Computed values

Crystal, Space group, Method, Result
EuMoF6, "R-3, rhombohedral", r2SCAN+U, g(E_F) 0.43 per eV per atom
Li8Mn2Fe2O11, "P1, triclinic", r2SCAN+U, average electron effective mass 17.00 m₀
Sr2GaRuO6, "C2/m, monoclinic", r²SCAN, Bader volume averaged over Sr sites 15.3 Å³; Bader volume averaged over Ga sites 6.7 Å³; Bader volume averaged over Ru sites 9.5 Å³; Bader volume averaged over O sites 12.0 Å³
EuTc2O8, "P-3m1, trigonal", r2SCAN+rVV10, 5d orbital population per Eu atom (occupied states) 0.8; DOS-weighted average of E − E_F over occupied Eu 5d states -5.90 eV; 4f orbital population per Eu atom (occupied states) 6.5; DOS-weighted average of E − E_F over occupied Eu 4f states -0.27 eV; 4d orbital population per Tc atom (occupied states) 4.2; DOS-weighted average of E − E_F over occupied Tc 4d states -7.35 eV
Tl2FeVF6, I4/mmm, r2SCAN+U, electron mass m* in the basal (ab) plane 0.51 m₀; effective mass of electrons along the crystallographic c axis 0.41 m₀
CaPt3P, "P4mm, tetragonal", r²SCAN, modulus of rigidity 59.6 GPa; Young modulus 159 GPa; transverse contraction ratio 0.33; ρ_calc 12.5 g/cc; bulk modulus B 155 GPa; A_U 0.15
CaPt5Sb2, "Immm, orthorhombic", r²SCAN, maximum ρλ over the transport axes 15.7 ×10⁻¹⁶ Ω m²
MgIr6Si4, "P-6m2, hexagonal", r²SCAN, "CIELAB lightness L* 75; color coordinate a* -1; b* value 4; CIE 1976 a,b chroma 4"
HfNiAu, "Cmcm, orthorhombic", r²SCAN, 5d orbital population per Hf atom (occupied states) 3.2; DOS-weighted average of E − E_F over occupied Hf 5d states -2.89 eV; 3d orbital population per Ni atom (occupied states) 8.9; DOS-weighted average of E − E_F over occupied Ni 3d states -1.62 eV; 5d orbital population per Au atom (occupied states) 9.5; DOS-weighted average of E − E_F over occupied Au 5d states -5.64 eV
Cs4Y2O4(O2), "C2/m, monoclinic", r²SCAN, average electron effective mass 1.10 m₀
VCrC2, R-3m, r²SCAN, electric field gradient (EFG) V_zz at vanadium nuclei -0.53 ×10²¹ V/m²; EFG asymmetry parameter η at the V site 0.58; magnitude of the V quadrupole coupling constant 0.672 MHz; highest nuclear quadrupole resonance frequency of vanadium 0.139 MHz; electric field gradient (EFG) V_zz at chromium nuclei -1.89 ×10²¹ V/m²; EFG asymmetry parameter η at the Cr site 0.72
Sr3MgGa3, Cmcm, r²SCAN, Bader volume averaged over Sr sites 22.9 Å³; Bader volume averaged over Mg sites 15.9 Å³; Bader volume averaged over Ga sites 40.9 Å³
LaPt3Ge, "Cmcm, orthorhombic", r²SCAN, theoretical electronic band gap 0.00 eV
VCuZn6, "Amm2, orthorhombic", r²SCAN, shortest Zn–Zn distance 2.59 angstrom; Cu–Zn nearest-neighbor distance 2.60 angstrom; V–Zn nearest-neighbor distance 2.63 angstrom
Rb2AsBr5, "I4mm, tetragonal", r2SCAN+rVV10, As–Br nearest-neighbor distance 2.35 angstrom; Rb–Br nearest-neighbor distance 3.60 angstrom
Cs3LiMg2Br8, "P-3m1, trigonal", r2SCAN+rVV10, "5p orbital population per Cs atom (occupied states) 6.0; cesium 5p band centre (filled states only, valence band top at zero) -6.38 eV; 4p orbital population per Br atom (occupied states) 5.8; bromine 4p band centre (filled states only, valence band top at zero) -0.96 eV"